Computed values

When an Ag interstitial in 3C-silicon carbide is calculated with DD-RSH-CAM (remark: this charge state isn't settled), the shortest Ag–C bond length, q = +2 is 1.99 Å.
We ran DD-RSH-CAM on an Ag substitutional in cubic diamond (carbon) and found that its shortest Ag–C bond length, q = +2 is 1.89 Å, its off-center distance of the Ag dopant, charge state +2 is 0.07 Å, its shortest Ag–C bond length, q = +1 is 1.89 Å, its off-center distance of the Ag dopant, charge state +1 is 0.06 Å, its shortest Ag–C bond length, q = 0 is 1.89 Å and its off-center distance of the Ag dopant, charge state 0 is 0.00 Å.